| compound | space group | system | theory | remark | result |
|---|---|---|---|---|---|
| gaseous Ta(OEt) | - | name: ethoxotantalum | G0W0@ωB97X-D3(BJ)//ωB97X-D3(BJ) | not checked against measurements | electron binding energy of occupied level 7, numbered downward from the highest with degenerate levels taken together 15.1 eV; electron binding energy of occupied level 8, numbered downward from the highest with degenerate levels taken together 16.8 eV; electron binding energy of occupied level 9, numbered downward from the highest with degenerate levels taken together 16.8 eV; electron binding energy of occupied level 10, numbered downward from the highest with degenerate levels taken together 21.0 eV; electron binding energy of occupied level 11, numbered downward from the highest with degenerate levels taken together 24.5 eV; electron binding energy of occupied level 12, numbered downward from the highest with degenerate levels taken together 31.0 eV |
| F2 adsorbed on fluorinated bixbyite In2O3(111), with 3.4 bridging F per nm² | - | coverage 0.56 per nm², intact | RPBE-D3//r²SCAN+rVV10 | not checked against measurements; at best metastable, as a reacted form is lower in r2SCAN+rVV10 | adsorption energy (negative if bound) -0.31 eV |
| β-Ga2O3 | C2/m | Mg–Ga defect pair (Mg_Ga–Ga_i), charge +1, spin 1/2, on the Ga site with 6 O at a mean 2.00 Å, about C1 symmetry, nucleus: Ga with 4 O at 1.82 to 2.21 Å and 1 Ga at 2.48 Å, part of the defect and with the most spin | PBEsol on HSE06 geometries | this charge is never the stable one; the isotropic part lacks core polarization | ⁶⁹Ga isotropic hyperfine coupling 1905 MHz; dipolar hyperfine coupling T(⁶⁹Ga) (A∥ = A_iso + 2T) 53.5 MHz |
| otherwise H-terminated Ge(001)-(2×1) | - | reaction SiHCl3(g) → SiHCl2* + Cl* (dissociative adsorption; SiHCl2 goes to the Ge atom and Cl to the B atom) at the two atoms of one dimer (bare Ge and bare B), 2.56 nm² supercell | HSE06-D3(BJ)//r²SCAN+rVV10 | not checked against measurements | precursor-state adsorption energy before reaction (negative = bound) -0.56 eV |